Calculated properties

Sc3As2S (space group Immm), at 10 GPa
functional: r2SCAN+D3(BJ)
V/N: 17.7 A^3/atom

InGaB2As4 (space group Amm2)
functional: mBEEF
V/N: 19.1 A^3/atom

stannite-type Cu₂GeS₄Zn
functional: PBEsol
V/N: 18.2 A^3/atom

Hf₂IrPd (space group I4/mmm)
functional: PET-OMat-S (machine-learned potential)
V/N: 17.9 A^3/atom

Al₂Ga₃InN₆ (space group Pmm2)
functional: r2SCAN
V/N: 11.7 A^3/atom

AlB₂GaSb₄ (space group Amm2)
functional: MACE-MPA-0+D3(BJ) (machine-learned potential)
V/N: 22.9 A^3/atom

Bi3SbTe4S2 (space group Pm)
functional: r2SCAN+D3(BJ)
V/N: 31.4 A^3/atom

As₂BGa₂InP₂ (space group Cm)
functional: r2SCAN+D3(BJ)-ATM+SOC
V/N: 20.2 A^3/atom

Hg₄MgSe₄Te₂Zn (space group Cm), P = 4 GPa
functional: PET-MAD-S 1.6 (machine-learned potential)
V/N: 27.6 A^3/atom

ClHIK (space group Pm), P = 4 GPa
functional: HSE06
V/N: 25.6 A^3/atom

NSc₂Ti (space group Immm)
functional: PBEsol
V/N: 16.5 A^3/atom

AuCuMg₂ (space group Fm3̄m)
functional: MACE-MPA-0 (machine-learned potential)
V/N: 16.8 A^3/atom